Crystal & Symmetry & Functional & Smallest interatomic separation [Å] \\
\hline
Sn$_2$Ge$_3$Se$_2$Te$_3$ & No. 8 & PBEsol & 2.566 \\